Calculations on In6PAs5 (No. 156) with SevenNet-l3i5 (machine-learned potential) yield a formation energy of -0.2 eV/atom.